When a Ga atom (bonded to 4 O; to 5 O without the defect; 3.33 Å from the defect) at interstitial H (charge +1; as a hydroxyl; nearest metals Ga at 2.5 Å, In at 2.6 Å, Ga at 2.6 Å, Ga at 2.7 Å and In at 2.8 Å) in amorphous indium-gallium oxide (1:5 In:Ga) is calculated with LAK on r2SCAN geometries (remark: such values missed their lab check; a learned potential made the glass; the sign means little, as η is near 1), the ⁷¹Ga C_Q is -20.9 MHz.
When an O atom (neighbours Ga at 1.84 Å (which has 4 O), In at 2.13 Å (5 O), In at 2.15 Å (5 O); 2.36 Å from the defect) at an O vacancy (charge 0; the missing O was bonded to 1 In, 1 Ga and 2 Zn; nearest metals Zn at 1.6 Å, Zn at 1.6 Å, In at 2.0 Å, Ga at 2.3 Å and Zn at 3.3 Å) in a-InGaZnO (In:Ga:Zn = 2:1:3) is calculated with DFT (r2SCAN) (remark: such values missed their lab check; a learned potential made the glass; the sign means little, as η is near 1), the ¹⁷O quadrupolar coupling constant C_Q is 2.37 MHz and the η_Q is 0.85.
When a Re dopant on a Ga site in CuAu-I ordered In0.5Ga0.5As (net spin 1 μB at charge +1 and 0 μB at charge 0) is calculated with DD-r2SCAN, the total mass-weighted distortion ΔQ (+1/0) is 1.14 amu^½ Å and the ΔR_max between charge states +1 and 0 is 0.03 Å.
We ran r2SCAN+rVV10 on antipolar Pbca HfO2:Y (Y on 12.5% of cation sites, compensating O vacancies on 3.12% of O sites), adjacent cation planes normal to b of the polar phase filled with dopant in turn (stress-free, Hf28Y4O62 cell) and found that its mean Y charge state from Bader partitioning, positive for electron loss is 2.24 e, its mean Hf charge state from Bader partitioning, positive for electron loss is 2.72 e and its mean O charge state from Bader partitioning, positive for electron loss is -1.37 e.
We ran r2SCAN+rVV10 on the reaction O-H* + AlCl3 → O-AlCl2* + HCl (first ligand exchange) on hydroxylated monoclinic ZrO2(001), with 7.5 bridging OH per nm² (1.07 nm² cell) and found that its ZPE(TS) − ZPE(adsorbed state) is -0.16 eV, its ZPE correction to the transition state energy, referenced to the separated reactants is -0.08 eV, its ZPE(adsorbed state before reaction) − ZPE(separated reactants) is 0.08 eV and its difference in zero-point energy between the separated products and the separated reactants (products minus reactants) is -0.09 eV.
When the product complex of the gas-phase protolysis Rh(MeCp)(chd) + PH3 → Rh(PH2)(chd) + MeCpH (singlet; MeCpH: 1-methylcyclopentadiene, chd: 1,3-cyclohexadiene) is calculated with ωB97M-V//ωB97X-D3(BJ) (remark: not checked against measurements), the relative enthalpy ΔH at 298 K (isolated reactants taken as zero) is 43.6 kJ mol⁻¹.
When the reaction MoO2(acac)2* → MoO2(CH3C(O)CC(CH3)O)(acac)* + H* on Mo(110) precovered with 4.6 H per nm² (1.75 nm² cell, acac: acetylacetonate) is calculated with harmonic transition-state theory on r2SCAN+rVV10//rev-vdW-DF2 (remark: the same calculation in rev-vdW-DF2 missed its lab check on clean surfaces' barriers; may be too fast, as any rise to the separated fragments isn't counted), the base-10 logarithm of the reaction probability per incident gas molecule at 300 °C, if not blocked by the layer is 0.0.
When vacancy-assisted Zn migration in W (Pm-3n) (on W's site, paired with a vacancy of W) is calculated with PBEsol on r2SCAN geometries (remark: not checked against measurements), the activation energy for migration in three dimensions is 2.89 eV, the energy of the highest solute–vacancy exchange transition state above the lowest-energy solute–vacancy pair is 1.42 eV and the vacancy–solute binding energy, positive for attraction is 0.18 eV.